Computed values

HfTiV2Ge2 [I4mm], Nb substituting for V, 1 in 10 by SevenNet-0 (machine-learned potential) -> substitution energy E_sub 0.12 eV
Ti2RuZn [P4/mmm], point defect Ni_Zn, 1 in 8 by r2SCAN meta-GGA -> substitution energy E_sub 0.04 eV
Bi3AsS3 [P21/m], Ge substituting for As, 1 in 4 by r2SCAN meta-GGA -> substitution energy E_sub 1.36 eV
HfIr5Al4 [P4/mmm], point defect Ag_Ir (13-fold site), 1 in 20 by HSE06 hybrid DFT (remark: doubtful: it includes the strain energy of another functional's geometry) -> substitution energy E_sub 2.57 eV
PtPb2 [I4/mcm], point defect As_Pb, 1 in 16 by r2SCAN meta-GGA -> substitution energy E_sub 0.44 eV
Ag5Al3 [R3m], point defect Si_Al (site 1 of 3), 1 in 12 by OFR2 (remark: doubtful: it includes the strain energy of another functional's geometry) -> substitution energy E_sub 0.55 eV
Si2GeSn [Fmm2], Co substituting for Si, 1 in 16 by PET-OMat-S (machine-learned potential) -> substitution energy E_sub 1.06 eV
FeAl3 [P42/mnm], Ru substituting for Fe, 1 in 8 by DFT-LDA (remark: doubtful: it includes the strain energy of another functional's geometry) -> substitution energy E_sub -0.16 eV
In2MnZr2S6 [C2/m], point defect Zn_In, 1 in 6 by MACE-MPA-0 (machine-learned potential) (remark: not the ground state) -> substitution energy E_sub 0.82 eV
B20 RuGe [P213], Ir substituting for Ru, 1 in 16 by r²SCAN+D3(BJ) -> substitution energy E_sub 0.31 eV
Au4Zn3In [Pmma], Cd substituting for In, 1 in 4 by r2SCAN meta-GGA (remark: doubtful: it includes the strain energy of another functional's geometry) -> substitution energy E_sub -0.22 eV
HfSnPtS6, Sb substituting for Pt in a sheet, 1 in 4 by DFT (PBEsol) -> substitution energy E_sub 0.79 eV
NbMo2Se4Te2, Bi substituting for Mo (next to 6 Se) in a sheet, 1 in 6 by DFT-LDA (remark: doubtful: it includes the strain energy of another functional's geometry) -> substitution energy E_sub 3.63 eV
AgCrTiS4 [P2/m], Mg substituting for Ag (site 1 of 2), 1 in 4 by DFT-LDA (remark: doubtful: it includes the strain energy of another functional's geometry) -> substitution energy E_sub -2.31 eV
Cu2CdSiS4 [Pmn21], point defect Ca_Cu, 1 in 8 by HSE06 hybrid DFT (remark: doubtful: it includes the strain energy of another functional's geometry) -> substitution energy E_sub -0.73 eV
PtCu2Al [I-4m2], point defect Ge_Al, 1 in 8 by r2SCAN meta-GGA -> substitution energy E_sub 1.39 eV
wolframite-type MgMoO4 [P2/c], point defect Ru_Mg, 1 in 4 by DFT (PBEsol) -> substitution energy E_sub 5.08 eV
NbAu [Cmme], Mo substituting for Nb, 1 in 16 by PET-OMat-S (machine-learned potential) -> substitution energy E_sub 0.40 eV
Cd3SnSe4 [I-42m], point defect In_Sn, 1 in 4 by PET-OMat-S (machine-learned potential) -> substitution energy E_sub -0.40 eV
Ti2WCuAl8 [Amm2], point defect Ga_Al (next to 8 Al, 1 Cu, 2 Ti and 1 W), 1 in 24 by r²SCAN+rVV10 (remark: doubtful: it includes the strain energy of another functional's geometry) -> substitution energy E_sub 0.08 eV
ordered Sn0.125Si0.875C [C2], point defect Ge_C (site 1 of 4), 1 in 24 by r2SCAN meta-GGA -> substitution energy E_sub 3.68 eV
monoclinic WO3 [P21/c], point defect Re_W (site 1 of 2), 1 in 8 by HSE06 hybrid DFT (remark: doubtful: it includes the strain energy of another functional's geometry) -> substitution energy E_sub 2.95 eV
PbCd4S3Se2 [C2/m], point defect Zn_Cd (next to 3 S and 3 Se), 1 in 12 by DFT (PBEsol) -> substitution energy E_sub 0.20 eV
Cd5ZnTe6 [I222], point defect Se_Te (next to 3 Cd and 1 Zn), 1 in 12 by DFT (PBEsol) -> substitution energy E_sub -0.29 eV
IrPtSi4 [Fddd], point defect Al_Si, 1 in 16 by r2SCAN meta-GGA -> substitution energy E_sub -0.79 eV
Cr2NiB2 [P4/mbm], N substituting for B, 1 in 16 by r²SCAN+rVV10 -> substitution energy E_sub 1.97 eV
ordered PbSe0.75Te0.25 [Imm2], point defect In_Pb (site 2 of 3), 1 in 16 by DFT-LDA (remark: doubtful: it includes the strain energy of another functional's geometry) -> substitution energy E_sub 0.37 eV
MoP2 [Cmc21], point defect Pt_Mo, 1 in 12 by PET-MAD-S 1.6 (machine-learned potential) -> substitution energy E_sub 1.86 eV
MgSn4Se5 [C2/m], point defect I_Se (site 2 of 3), 1 in 15 by PET-MAD-S 1.6 (machine-learned potential) -> substitution energy E_sub 0.52 eV
HfNb2CN2 [I4mm], point defect F_C, 1 in 5 by BEEF-vdW (remark: doubtful: it includes the strain energy of another functional's geometry) -> substitution energy E_sub -1.20 eV
RuCo2Ni2Al5 [Cm], point defect Ag_Co (14-fold site), 1 in 6 by vdW-DF2 (remark: doubtful: it includes the strain energy of another functional's geometry) -> substitution energy E_sub 1.59 eV
Zr5BN4 [I4/m], Ta substituting for Zr (next to 1 B and 5 N), 1 in 15 by GAM -> substitution energy E_sub 1.41 eV